compound	case	theory	remark	result
inward hopping of O atoms at the NiSi(111) surface with Ni/Si termination	axes b < a < c, the most weakly bound atom of an adsorbed layer of 5.2 O atoms/nm² (4 per cell), with the others left on the surface, from its most stable site on the surface to that up to 2.15 Å deep	rev-vdW-DF2	not checked against measurements; the layer reconstructs the surface, and other reconstructions may be lower; the saddle leads to a state with a displaced host atom	overall energy barrier without zero-point correction 2.18 eV
Au(111) + 3.4 Cl nm⁻² (terrace)	etch step *AuCl + *Cl → AuCl2(g) (the Au is an adatom, and takes Cl from the terrace), periodic surface cell, 1.16 nm² in area	rev-vdW-DF2//r2SCAN+rVV10	not checked against measurements; its electronic state is in doubt; the open-shell product is less sure; the saddle may be that of another motion	overall energy barrier, desorption included (largest energy rise from any state to any later state) 2.39 eV
inward hopping of F atoms at the Al₃Sc(111) surface with Al/Sc termination	fluorine at 1.1 atoms per nm², moving from its lowest energy minimum at depths up to 2.15 Å to its lowest at depths of 2.15 to 4.3 Å	BEEF-vdW on rescaled rev-vdW-DF2 geometries	not checked against measurements	overall energy barrier without zero-point correction 0.43 eV
hydroxylated m-HfO₂(1̄11) (2.3 terminal OH/nm², 2.3 bridging OH/nm², 2.3 H₂O/nm²)	etch step *Hf + *OH + HF(g) → *Hf-F + H2O(g) (HF turning OH into H2O), periodic surface cell, 1.31 nm² in area	rev-vdW-DF2//r2SCAN+rVV10	not checked against measurements; a better way to the gas may need less	overall energy barrier, desorption included (largest energy rise from any state to any later state) 1.01 eV
bare MgO(100) slab	etch step *OH + *OH → *O + H2O(g) (H2O forming from OH and a neighbouring OH; once the site has reacted with 2 HF), simulation box with 1.41 nm² in-plane area	RPBE//r2SCAN+rVV10	not checked against measurements; a better way to the gas may need less; a higher saddle may lie on the way; the initial surface may have a lower form; the saddle covers only a later part of the step	overall activation energy (maximum energy rise from any state to any later state, desorption included) 0.98 eV
Mo(110) + 0.9 F nm⁻² (terrace)	etch step *MoF3 + *F → MoF4(g) (the Mo is an adatom, and takes F from the terrace), periodic surface cell, 1.12 nm² in area	r2SCAN+rVV10	not checked against measurements; the open-shell product is less sure; the path was followed in a higher electronic state	overall energy barrier, desorption included (largest energy rise from any state to any later state) 4.20 eV
inward hopping of O at the Rh (100) facet	O coverage 10.4 nm⁻² (6 per cell), least strongly bound atom, lowest-energy subsurface site at depth ≤ 2.15 Å → lowest-energy site at depth 2.15–4.3 Å, others stay on the surface	BEEF-vdW on rescaled rev-vdW-DF2 geometries	not checked against measurements; the layer reconstructs the surface, and other reconstructions may be lower	overall energy barrier without zero-point correction 2.27 eV
H-terminated Si(100)-(2×1) with one H per dimer atom	reaction Si-H* + Hf(NEtMe)4 → Si-Hf(NEtMe)3* + HNEtMe (ligand exchange on a hydrogen-ended surface), slab model with a 1.18 nm² lateral cell	RPBE//r2SCAN+rVV10	not checked against measurements; a lower path may exist	overall activation energy, largest rise from any state to a later one, with desorption included 1.62 eV
chlorine-passivated germanium (110) surface	reaction P(SiH3)3(g) + Cl* → P(SiH3)2* + SiH3Cl(g) (exchange with a surface group; the two bonds swap partners) at a surface Ge atom, slab model with a 1.36 nm² lateral cell	ωB97M-V//r2SCAN+rVV10	not checked against measurements; includes a rearrangement after desorption; includes the strain of a crowded layer	overall activation energy, largest rise from any state to a later one, with desorption included 2.39 eV
Ta(110) with 3.3 Br per nm² on its terrace	etch step *TaBr3 + *Br → TaBr4(g) (the Ta is an adatom, and takes Br from the terrace), 1.23 nm² cell	rev-vdW-DF2//r2SCAN+rVV10	not checked against measurements; a lower path may exist; the open-shell product is less sure; the saddle may be that of another motion	overall energy barrier, desorption included (largest energy rise from any state to any later state) 5.21 eV
CuCl2(001)	ligand transfer Cl* + H(Me2amd) → Me2amd* + HCl (Me2amd = N,N'-dimethylacetamidinate), which hands Me2amd to a top Cu atom (originally bonded to 4 Cl), 1.67 nm² cell	r2SCAN+rVV10	this method missed its lab check on barriers; a higher saddle may lie on the way; a lower magnetic state may exist; a lower path may exist; a surface atom is also pulled from its site; its electronic state is in doubt; the product has a lower form; the saddle may be that of another motion	overall energy barrier, desorption included (largest energy rise from any state to any later state) 2.26 eV
outward diffusion of B at the Al-terminated θ-CuAl2(001) surface	1.4 B atoms/nm², from its most stable site 2.15 to 4.3 Å deep to that up to 2.15 Å deep	rev-vdW-DF2	not checked against measurements	overall energy barrier without zero-point correction 0.56 eV; zero-point energy correction to the barrier -0.03 eV; attempt frequency at 300 °C 7.5e+12 s⁻¹
outward migration of oxygen at Pt(111)	areal density 2.1 O atoms/nm², from the strongest binding site no more than 2.15 Å below the surface to the strongest one on it	RPBE on rescaled rev-vdW-DF2 geometries	-	overall energy barrier without zero-point correction 0.72 eV
bare W(110)	reaction F* + BF2* → BF3 (ligand's removal by a reducing agent's fragment; following BF3 → BF2* + F*; the grafted B is bonded to two W of the surface), 1.13 nm² cell	r2SCAN+rVV10	not checked against measurements; a higher saddle may lie on the way	overall activation energy, largest rise from any state to a later one, with desorption included 0.92 eV
penetration of atomic oxygen into the silicon-terminated (110) surface of Mo₃Si	4.4 at./nm² of adsorbed O (3 per simulation cell), surface-to-subsurface migration of the weakest-bound atom between its most stable sites, final depth up to 2.15 Å, others as surface spectators	r2SCAN+rVV10 on rescaled rev-vdW-DF2 geometries	not checked against measurements; the saddle leads to a state with a displaced host atom	overall energy barrier without zero-point correction 1.93 eV
outward hopping of atomic carbon at the Si-terminated C54-type TiSi₂(111) surface	axes a < b < c, 1.5 C atoms/nm², from its most stable site 2.15 to 4.3 Å deep to that up to 2.15 Å deep	RPBE on rescaled rev-vdW-DF2 geometries	not checked against measurements; the clean surface is partly reconstructed	overall energy barrier without zero-point correction 0.43 eV